DFT results

GGA-PBEsol run on SiO2 (space group C2, no. 5), vanadium-for-silicon substitution (site 4 of 4), x_V = 5% finished: M_tot per cell = 1 μB, maximum spin magnetic moment on a single atom = 0.750 μB
DFT-LDA run on SrCa2WN4 (space group Pmn21), neutral Sr vacancy, 32-atom cell finished: M_tot per cell = 2 μB, maximum spin magnetic moment on a single atom = 0.226 μB
MGGAC run on Li4OsH6 (space group R-3c, no. 167), neutral osmium antisite on the lithium site (6-fold site), 44-atom supercell finished: M_tot per cell = 0.999 μB, maximum spin magnetic moment on a single atom = 0.595 μB
GGA-PBEsol run on TaNbO5 (space group Cc), neutral O vacancy (site 5 of 5), 28-atom cell (remark: doubtful: two programs disagree under PBEsol) finished: M_tot per cell = 2 μB